At the DFT (PBEsol) level, pyrite-type FeTe2 (001) (6.2 Å thick film) shows an electron affinity χ of 4.60 eV. At the HISS level, tetragonal MgAg2GeS4 (100) (No. 82) (5.6 Å thick film) shows an electron affinity χ of 3.36 eV. At the rev-vdW-DF2 level, a sheet of orthorhombic Sb2Se3 (Pnma) (2 layers) shows an electron affinity χ of 4.50 eV. Experiment gives Sb2Se3 (Pnma) an electron affinity of 4.15 eV. According to HISS, the (100) surface of CsAuSe3 (C2/c) (9.1 Å film) has an electron affinity χ of 2.98 eV.